First-principles data

Crystal & Symmetry & System & Method & Remark & Result \\
\hline
P63/mmc AlTi4N3(0001) on P-3m1 Ge2Sb2Te5(0001) & - & - & r2SCAN+rVV10 with HSE06 band edges & this method failed a lab check: a barrier's change between two metals on one substrate & electron Schottky barrier -0.148 eV; hole Schottky barrier 0.481 eV \\
pyroxene-type GaBiO$_3$ & - & (010) slab, differently terminated & DFT (r2SCAN) & may be polar & surface energy γ 1.99 J/m² \\
rhombohedral IrF$_3$ (01-12)/rhombohedral Ga$_2$O$_3$ (01-12) stack & - & - & r2SCAN+rVV10 with HSE06 band edges & - & band offset VBM(IrF$_3$) − VBM(Ga$_2$O$_3$) 2.26 eV; band offset CBM(IrF$_3$) − CBM(Ga$_2$O$_3$) 0.852 eV \\
Mo$_{0.25}$W$_{0.75}$Se$_2$/PtSeS bilayer & - & - & HSE06 with r2SCAN's spin-orbit shift & - & calculated bandgap of PtSeS 2.11 eV; calculated bandgap of Mo$_{0.25}$W$_{0.75}$Se$_2$ 1.74 eV \\
cubic VH$_2$ (111)/rhombohedral InF$_3$ (01-12), coincidence cell 2 & - & - & r2SCAN+rVV10 & - & minimum interfacial distance 1.99 Å; interfacial dipole -1.25 eV \\
CuBa$_2$O$_2$Se & C2/m & - & hybrid DFT (HSE06) & - & calculated electronic band gap 1.53 eV \\
P4/mmm TlAlF4(001) on Fm-3m NdN(100) & - & - & r2SCAN+rVV10 & - & W$_{sep}$ 0.437 J/m²; minimum interfacial distance 2.64 Å; interfacial dipole 0.00764 eV \\
Fm-3m Ag(111) on Pmc21 ScAlN2(100) [wurtzite (11-20)] & - & - & r2SCAN+rVV10 & - & minimum interfacial distance 2.45 Å; interfacial dipole 1.93 eV \\